DFT results

Calculations on rhombohedral ZnNiLa2 (No. 160) with MACE-MPA-0 (machine-learned potential) (remark: doubtful: it relaxed to a cell whose proportions differ from the given one's by over 8%) yield a lowest zone-center optical phonon frequency (negative if imaginary) of 77.70 1/cm.

Calculations on trigonal Th2NBiO (No. 156) with DFT (PBEsol) yield a lowest zone-center optical phonon frequency (negative if imaginary) of 79.30 1/cm.